Calculated properties

* hcp Re (space group P6₃/mmc): r2SCAN mean on-site force constant Φii of Re 219 N/m
* V₅O₁₂ (space group C2): r2SCAN+U mean on-site force constant Φii of V 639 N/m, mean on-site force constant Φii of O 253 N/m
* MnPO₃F·2H₂O (space group P1̄): r2SCAN+U+rVV10 mean on-site force constant Φii of Mn 149 N/m, mean on-site force constant Φii of H 271 N/m, mean on-site force constant Φii of P 1047 N/m, mean on-site force constant Φii of O 441 N/m, mean on-site force constant Φii of F 213 N/m
* MgGa2TeSe3 (space group P1): r2SCAN+rVV10 mean on-site force constant Φii of Mg 91 N/m, mean on-site force constant Φii of Ga 150 N/m, mean on-site force constant Φii of Te 120 N/m, mean on-site force constant Φii of Se 124 N/m
* Pd₂SnO₆ (space group C2/m): r2SCAN+rVV10 mean on-site force constant Φii of Pd 597 N/m, mean on-site force constant Φii of Sn 393 N/m, mean on-site force constant Φii of O 239 N/m
* CaMgVO4F (space group C2/c): r2SCAN mean on-site force constant Φii of Ca 104 N/m, mean on-site force constant Φii of Mg 188 N/m, mean on-site force constant Φii of V 831 N/m, mean on-site force constant Φii of O 246 N/m, mean on-site force constant Φii of F 144 N/m
* KGdTe2 (space group R-3m): r2SCAN+rVV10 mean on-site force constant Φii of K 32 N/m, mean on-site force constant Φii of Gd 96 N/m, mean on-site force constant Φii of Te 74 N/m
* RhSF (space group P3m1): r2SCAN+rVV10 mean on-site force constant Φii of Rh 335 N/m, mean on-site force constant Φii of S 254 N/m, mean on-site force constant Φii of F 83 N/m
* RbCuMnTe₂ (space group I4̄m2): r2SCAN+rVV10 mean on-site force constant Φii of Rb 25 N/m, mean on-site force constant Φii of Cu 35 N/m, mean on-site force constant Φii of Mn 94 N/m, mean on-site force constant Φii of Te 97 N/m
* SrAl₂As₂ (space group R3̄m): r2SCAN+rVV10 mean on-site force constant Φii of Sr 81 N/m, mean on-site force constant Φii of Al 127 N/m, mean on-site force constant Φii of As 132 N/m
* NaBaP₃O₉ (space group P2₁2₁2₁): r2SCAN mean on-site force constant Φii of Na 47 N/m, mean on-site force constant Φii of Ba 98 N/m, mean on-site force constant Φii of P 1029 N/m, mean on-site force constant Φii of O 376 N/m
* AuP (space group Imma): r2SCAN mean on-site force constant Φii of Au 112 N/m, mean on-site force constant Φii of P 266 N/m
* B1 CaPo: r2SCAN+rVV10 mean on-site force constant Φii of Ca 56 N/m, mean on-site force constant Φii of Po 67 N/m
* CuSeO₄ (space group P1̄): r2SCAN mean on-site force constant Φii of Cu 223 N/m, mean on-site force constant Φii of Se 878 N/m, mean on-site force constant Φii of O 266 N/m
* D024 HfPt3 (space group P63/mmc): r2SCAN mean on-site force constant Φii of Hf 166 N/m, mean on-site force constant Φii of Pt 180 N/m
* CaCO₃-IIIb (space group P1̄): r2SCAN mean on-site force constant Φii of Ca 125 N/m, mean on-site force constant Φii of C 907 N/m, mean on-site force constant Φii of O 392 N/m
* B20 FeGe (space group P2₁3): r2SCAN mean on-site force constant Φii of Fe 131 N/m, mean on-site force constant Φii of Ge 139 N/m
* RbBS₃ (space group P2₁/c): r2SCAN mean on-site force constant Φii of Rb 21 N/m, mean on-site force constant Φii of B 257 N/m, mean on-site force constant Φii of S 182 N/m
* FeIn2Se4 (space group I-42m): r2SCAN+rVV10 mean on-site force constant Φii of Fe 118 N/m, mean on-site force constant Φii of In 139 N/m, mean on-site force constant Φii of Se 118 N/m
* SrZr(PO₄)₂ (space group P1̄): r2SCAN mean on-site force constant Φii of Sr 84 N/m, mean on-site force constant Φii of Zr 387 N/m, mean on-site force constant Φii of P 1019 N/m, mean on-site force constant Φii of O 344 N/m
* InVO4 (space group Pnc2): r2SCAN mean on-site force constant Φii of In 248 N/m, mean on-site force constant Φii of V 581 N/m, mean on-site force constant Φii of O 228 N/m
* CuNiFeF6 (space group P42nm): r2SCAN+U mean on-site force constant Φii of Cu 175 N/m, mean on-site force constant Φii of Ni 225 N/m, mean on-site force constant Φii of Fe 206 N/m, mean on-site force constant Φii of F 107 N/m
* Ag2SO3 (space group P21/c): r2SCAN mean on-site force constant Φii of Ag 66 N/m, mean on-site force constant Φii of S 737 N/m, mean on-site force constant Φii of O 270 N/m
* CaMg₂Ti₂O₇ (space group Cmc2₁): r2SCAN mean on-site force constant Φii of Ca 147 N/m, mean on-site force constant Φii of Mg 155 N/m, mean on-site force constant Φii of Ti 339 N/m, mean on-site force constant Φii of O 200 N/m
* Ag₂CdI₄ (space group I4̄2m): r2SCAN+rVV10 mean on-site force constant Φii of Ag 41 N/m, mean on-site force constant Φii of Cd 77 N/m, mean on-site force constant Φii of I 64 N/m
* ZrTiF6 (space group R-3m): r2SCAN+U mean on-site force constant Φii of Zr 465 N/m, mean on-site force constant Φii of Ti 220 N/m, mean on-site force constant Φii of F 113 N/m
* half-Heusler ScAuSn (space group F4̄3m): r2SCAN mean on-site force constant Φii of Sc 117 N/m, mean on-site force constant Φii of Au 135 N/m, mean on-site force constant Φii of Sn 134 N/m
* Ba2MnAs2 (space group Ibam): r2SCAN+rVV10 mean on-site force constant Φii of Ba 60 N/m, mean on-site force constant Φii of Mn 98 N/m, mean on-site force constant Φii of As 83 N/m
* Ta3Ge (space group P42/n): r2SCAN mean on-site force constant Φii of Ta 210 N/m, mean on-site force constant Φii of Ge 247 N/m
* SiSe₂ (space group P2₁/c): r2SCAN+rVV10 mean on-site force constant Φii of Si 254 N/m, mean on-site force constant Φii of Se 148 N/m
* Cu₂SiSe₃ (space group Cc): r2SCAN mean on-site force constant Φii of Cu 66 N/m, mean on-site force constant Φii of Si 205 N/m, mean on-site force constant Φii of Se 150 N/m
* antiperovskite Ce₃AlC: r2SCAN mean on-site force constant Φii of Ce 83 N/m, mean on-site force constant Φii of Al 44 N/m, mean on-site force constant Φii of C 67 N/m